DFT results

Q: What does r2SCAN-L give for LaPdTl (P31m, no. 157)?
A: The density of states within about 0.4 eV of the Fermi level is 0.652 states/eV per atom.

Task: estimate the DFT-r2SCAN result for BaSrZn6In (P3m1) (remark: doubtful: the cell and its end members may not have kept one structure).
Answer: energy of mixing from Sr2Zn6In and Ba2Zn6In in the P-3m1 structure 5.577 meV/atom

Task: estimate the r2SCAN+D3(BJ) result for H₄HfS₄Zr (C2/m, no. 12).
Answer: mean distance from Hf to its 6 nearest neighbours 2.538 Å and mean distance from Zr to its 6 nearest neighbours 2.561 Å

Task: estimate the DFT-PBEsol result for the (10-10) surface of Sc3Ru2IrAl3 (P-62m) (17.6 Å film).
Answer: calculated band gap 0.00 eV

Task: estimate the rev-vdW-DF2 result for a Ge₃Nb₄Ta(100) slab (I4/mcm, no. 140) (10.1 Å film).
Answer: work function 4.49 eV

Q: What does DFT-PBEsol give for O₄SiSn (Pmmm, no. 47)?
A: The formation energy is -2.06 eV per atom.

Q: What does DFT-r2SCAN give for a CGaHfTa(101̄0) slab (P3̄m1, no. 164) (13.7 Å film)?
A: The calculated band gap is 0.00 eV.

Task: estimate the MACE-MPA-0 (machine-learned potential) result for an InIr₂Ti(110) slab (P4/mmm, no. 123) (10.5 Å film).
Answer: surface energy 1.51 J/m²

Q: What does TM give for neutral V(Mg) in CsMgRbSn (Amm2, no. 38) (32-atom cell) (remark: doubtful: the moment doesn't fit the electron count, so bands are partly filled on this k-mesh)?
A: The net spin moment of the cell is 1 μB and the largest spin moment on one atom is 0.153 μB.

Task: estimate the DFT-HSE06 result for BaCu₂Rb₉Sb₄ (P1, no. 1) (far pair) (remark: doubtful: the moment doesn't fit the electron count, so bands are partly filled on this k-mesh).
Answer: calculated widest gap near the Fermi level 0.597 eV, calculated gap between filled and empty levels 0.000 eV, net spin moment of the cell 1.75 μB and largest spin moment on one atom 0.105 μB

Task: estimate the rev-vdW-DF2 result for a sheet of WMoS2Te2 (Pm) (1 layer).
Answer: formation energy -0.43 eV per atom

Q: What does DFT (LDA) give for the (001) surface of CrAl12 (Im-3) (11.2 Å film)?
A: The work function is 3.96 eV.

Q: What does PET-OMAD-S (machine-learned potential) give for neutral V(Cu) (10-fold site) in Cu₁₂Sr (C2/m, no. 12) (26-atom cell, Cu-rich)?
A: The formation energy is 1.19 eV.

Q: What does DFT-HSE06 give for As₆BaGe₇P₆ (P1̄, no. 2) (remark: doubtful: it includes the strain energy of another functional's geometry)?
A: The energy of mixing from BaGe7P12 and BaGe7As12 in the R-3 structure is 14.32 meV/atom.

Task: estimate the DFT-PBEsol result for As substituting for N in Hf4TiCN4 (I4/m) (1 in 16).
Answer: substitution energy 5.10 eV

Task: estimate the DFT-r2SCAN result for neutral Baᵢ in BaK₂O₉Ta₃ (P3̄m1, no. 164) (30-atom cell).
Answer: largest shift of a host atom 2.750 Å

Task: estimate the r2SCAN+rVV10 result for a Hg₂SSe(110) slab (I4̄2d, no. 122) (12.7 Å film).
Answer: ionization energy 5.61 eV

Q: What does N12-SX give for Be2SnPbPAs3 (P1)?
A: The calculated band gap is 0.62 eV.

Task: estimate the DFT-HSE06 result for a Gd₂OS₂(010) slab (P2₁/c, no. 14) (10.4 Å film).
Answer: ionization energy 6.22 eV

Q: What does DFT (LDA) give for neutral Hᵢ in HZO (I4₁/a, no. 88) (24-atom cell, from the pure elements) (remark: doubtful: it includes the strain energy of another functional's geometry)?
A: The formation energy is 2.27 eV.

Task: estimate the DFT-PBEsol result for neutral Sr(Tl) (site 2 of 2) in BaI₆SrTl₂ (R3, no. 146) (30-atom cell).
Answer: calculated widest gap near the Fermi level 2.964 eV and calculated gap between filled and empty levels 0.210 eV

Task: estimate the PET-OMAD-S (machine-learned potential) result for Pb substituting for Al (site 3 of 4) in GaAl2N2P (P3m1) (1 in 16).
Answer: substitution energy 3.53 eV

Task: estimate the DFT-r2SCAN result for a freestanding sheet of PtSe₆Ta₂.
Answer: work function 5.11 eV

Q: What does DFT-r2SCAN give for a D019 SnTi₃(101̄1) slab (P6₃/mmc, no. 194) (3.4 Å film)?
A: The density of states within about 0.2 eV of the Fermi level is 1.464 states/eV per atom.